tetrataenite (FeNi), (110) surface plane, 7.0-Å-thick slab / DFT-LDA / work function: 4.68 eV
KRb2AgCr2O8 (P-3m1) / DFT (PBE) / volume: 17.6 Å³/atom